When a Ni atom occupying a Pd lattice site (next to 2 Au and 10 Pd) in Pd<sub>7</sub>Au [Fm-3m] (1 in 28) is calculated with DFT-HSE06, the mean density of states in a window of roughly ±0.4 eV centred on E<sub>F</sub> is 0.582 states/eV per atom, the spin polarisation near the Fermi level is -68.17 % and the maximum atom-resolved spin moment is 1.476 μ_B.
When a W atom occupying a Ta lattice site in TaNi<sub>6</sub>Ga [P4/mmm] (1 in 4) is calculated with r²SCAN+SOC (remark: doubtful: the average over energy may be far from the value at the Fermi level itself, and can even change the other way), the mean density of states in a window of roughly ±0.4 eV centred on E<sub>F</sub> is 0.425 states/eV per atom.